First-principles data

reaction Rh(CH2CHCHCH2)(Cp)* → Rh(Cp)* + CH2CHCHCH2* on Rh(211); harmonic transition-state theory on r2SCAN+rVV10//rev-vdW-DF2 (remark: the same calculation in rev-vdW-DF2 missed its lab check on barriers; an adsorbate's ring lies on the surface, and has nearly left its metal; DFT didn't follow the whole path; the slab's lower magnetic state isn't used); base-10 logarithm of the per-site reverse rate constant in s⁻¹ at 300 °C and unit coverages 0.0
Si₃N₄(0001) (beta phase) with surface concentrations of 6.0 × 10¹⁴ F/cm² and 6.0 × 10¹⁴ NH/cm², ligand transfer F* + SiCl3(CH3) → Cl* + SiFCl2(CH3), which hands Cl to a top Si atom (originally bonded to 3 N and 1 F), simulation cell with a 1.50 nm² cross-section parallel to the surface; r2SCAN+rVV10; d_Cl-Si (new bond, product) 2.07 angstrom
bare anatase TiO2(101), reaction Zr(NMe2)4 → Zr(NMe2)3* + NMe2* (dissociative adsorption), 1.16 nm² cell; r2SCAN+rVV10 (remark: this method missed its lab check on barriers; a higher saddle may lie on the way; crowded by its periodic images; the saddle covers only a later part of the step; the saddle covers only part of the step); barrier ΔE‡ to the back reaction 0.03 eV
interstitial oxygen in amorphous indium gallium oxide (In:Ga = 1:1), at a site where it rests at charge 0 as a peroxide ion, with O bonded to Ga at 1.89 Å, In at 2.21 Å, and O bonded to In at 2.15 Å, Ga at 2.27 Å, In at 2.37 Å, Fermi level at the conduction band minimum, against ½O2; r²SCAN (remark: a learned potential made the glass; not checked against measurements, and a related check on crystals missed; a single hole may be bound too weakly; one site in one model); defect formation energy E^f[X^q] for q = -1 0.01 eV